DFT results

SnSi2Ge3 (space group P3m1), +1% biaxial strain parallel to (0001)
functional: WC
calculated band gap: 0.00 eV

HfTaN2 (space group Amm2), +3% [001] uniaxial strain, lateral dimensions fixed
functional: PW91
calculated band gap: 0.00 eV

wurtzite CdS (space group P63mc), started as wurtzite
functional: LDA
calculated band gap: 0.88 eV
observed: band gap = 2.53 eV (298 K)

InGaAsSb (space group Pmm2), +1.2% biaxial strain in the (100) plane
functional: GGA-PBEsol
calculated band gap: 0.00 eV

ordered Al0.5Ga0.5F3 (space group R-3), +1.5% biaxial strain parallel to (0001)
functional: HSE06@PBE
calculated band gap: 7.97 eV

Mo3TlTe3 (space group P63/m), -2.4% [0001] uniaxial strain, lateral dimensions fixed
functional: GGA-PBEsol
calculated band gap: 0.00 eV

HfZrS4 (space group P-3m1), -2.4% uniaxial strain along [1-100], other dimensions held
functional: GW (G₀W₀@PBE)
calculated band gap: 1.38 eV

Ba2RuNbO6 (space group P4/mmm), +3% biaxial strain parallel to (110)
functional: HSE
calculated band gap: 0.00 eV

TiCoAl4 (space group R-3m)
functional: GGA-PBEsol
calculated band gap: 0.00 eV

zincblende gallium phosphide
functional: GW (G₀W₀@PBE)
calculated band gap: 2.32 eV
observed: band gap = 2.24 eV (sphalerite, 298 K)

magnesium sulfate (space group Cmcm)
functional: GGA-PBEsol
calculated band gap: 5.61 eV

ZnGeO2 (space group Cmc21)
functional: rev-vdW-DF2
calculated band gap: 1.31 eV

WSSe, nanosheet, isotropic in-plane strain of +1.6%
functional: HSE06@PBE
calculated band gap: 1.85 eV

WV7N8 (space group P-3m1)
functional: RPBE
calculated band gap: 0.00 eV

NaBiSe2 (space group R3m), same cell size and shape as CuBiSe2
functional: GGA-PBEsol
calculated band gap: 0.41 eV

NiAgGa2 (space group Amm2)
functional: GGA-PBE
calculated band gap: 0.00 eV